Al1 C1 Ti2 [P6_3/mmc], Co interstitial defect (Co(i)) / RPBE on r2SCAN geometries / magnetic moment on the Co atom: 0.44 μ_B
Ti2N [P42/mnm], Co migration by the vacancy mechanism, on Ti's site, paired with a vacancy of Ti / RPBE on r2SCAN geometries / magnetic moment of the cobalt atom in the minimum-energy configuration: 0.0 μ_B
Ti5Si3 (pentatitanium trisilicide) [P6_3/mcm], Co hopping between interstitial positions / r²SCAN / magnetic moment of the cobalt atom in the minimum-energy configuration: 0.0 μ_B / defect relaxation volume in the ground state: 9.7 Å3 / shortest Co-Ti distance in the lowest-energy state: 2.14 Å
NiSi [Pnma], Co migration by the vacancy mechanism, on Ni's site, paired with a vacancy of Ni, axes b < a < c / optB86b-vdW on r2SCAN geometries / local magnetic moment on Co in the transition state: 0.0 μ_B
Rh (rhodium) [Fm-3m], Co_Rh at the unstable stacking fault along the 1/6[11-2] slip path on (111) / r²SCAN / μ(Co) at the nearest site to the fault plane: 2.18 μ_B / local magnetic moment on Co in the bulk-like region away from the fault: 2.14 μ_B
Nb (niobium) [Im-3m], substitutional Co atom (Co(Nb)) / RPBE on r2SCAN geometries / magnetic moment on the Co atom: 0.47 μ_B
Mo2N (dimolybdenum nitride) [I4_1/amd], vacancy-mediated Co diffusion, on Mo's site, paired with a vacancy of Mo / HSE06 on r2SCAN geometries (remark: a hybrid on so coarse a k-mesh is unreliable in a metal) / local magnetic moment on Co in the transition state: 1.73 μ_B
NiAl (nickel monoaluminide) [Pm-3m], vacancy-mediated Co diffusion, on Ni's site, paired with a vacancy of Ni / PBEsol on r2SCAN geometries / magnetic moment of the cobalt atom in the minimum-energy configuration: 0.0 μ_B
Al3Sc [Pm-3m], Co migration by the vacancy mechanism, on Al's site, paired with a vacancy of Al / optB86b-vdW on r2SCAN geometries / magnetic moment of the cobalt atom in the minimum-energy configuration: 0.0 μ_B
TaSi2 [P6222], Co migration by the vacancy mechanism, on Si's site, paired with a vacancy of Si / PBEsol on r2SCAN geometries / magnetic moment of the cobalt atom in the minimum-energy configuration: 0.0 μ_B
Ru (ruthenium) [Fm-3m], cobalt on a ruthenium site at a coherent twin boundary (CTB) on (111) / r²SCAN / μ(Co) at the nearest site to the fault plane: 1.63 μ_B / local magnetic moment on Co in the bulk-like region away from the fault: 1.73 μ_B
V2N (divanadium nitride) [P-31m], vacancy-mediated Co diffusion, on V's site, paired with a vacancy of V / PBEsol on r2SCAN geometries / local magnetic moment on Co in the transition state: 0.0 μ_B